[r2SCAN+rVV10] LiBi3O3SIF (P21/m): magnetic moment = 0.00 μB/atom